First-principles data

Crystal & Space group & Method & net magnetic moment μ [μB/atom] \\
\hline
Mn$_2$TaAs$_2$F$_3$ & Cm, #8 & r²SCAN+rVV10 & 0.0 \\
WRe & Pm$\bar{3}$m, #221 & r2SCAN meta-GGA & 0.0 \\
NiFeBr$_4$ & P2$_1$, #4 & r²SCAN+U+rVV10 & 0.0 \\
LiBaP & P6$_3$/mmc, #194 & LAK & 0.0 \\
HfCuSn & P6$_3$mc, #186 & GGA-PBE & 0.0 \\
Ca$_2$MnAlAsO$_3$ & P4/nmm, #129 & r2SCAN meta-GGA & 0.0 \\
KInMo$_2$O$_8$ & R$\bar{3}$, #148 & r2SCAN meta-GGA & 0.0 \\
MnTaF$_6$ & P$\bar{1}$, #2 & r²SCAN+U & 0.5 \\